ordered Hf0.5Zr0.5O2 (#65), rhenium substitutional on hafnium / r2SCAN with HSE06 band edges (remark: spin-orbit coupling matters here, and is left out; less sure for a partly filled d or f shell; a charge may not be stable; the host's gap may be too narrow) / charge-state transition level (−1/−2) referenced to the VBM 4.74 eV / charge-state transition level (−1/−2) under the CBM 0.56 eV